PET-OMAD-S (machine-learned potential) gives YScAl2N4 in Pmm2, orthorhombic a lowest ω_opt(Γ) (< 0 if imaginary) of -169.0 1/cm.